Computed values

Q: What does r2SCAN meta-GGA give for GaHo6Ni2 in Immm?
A: The electron velocity at the Fermi level is 1.87 10⁵ m/s.

Q: What does r2SCAN meta-GGA give for Hf3Pd in Cmcm?
A: The electron velocity at the Fermi level is 2.30 10⁵ m/s.

Task: estimate the r2SCAN meta-GGA result for Ru4ScTh in F-43m.
Answer: electron velocity at the Fermi level 3.49 10⁵ m/s

Q: What does r2SCAN meta-GGA give for alpha2-GaTi3?
A: The electron velocity at the Fermi level is 2.53 10⁵ m/s.